formula	system	method	remark	segregation energy of calcium relative to the middle of the film, negative if favourable [eV per Ca]
a free-standing (110) film of 6 cation layers cut from rutile (P42/mnm) TiO2	2×1 cell, bare, doped with 1 Ca for Ti and 1 O vacancy per 38 Å² cell, dopants in the second cation layer	PBEsol on r2SCAN+rVV10 geometries	the same calculation in r2SCAN+rVV10 missed its lab check; includes a move of the O vacancy to the surface	-0.041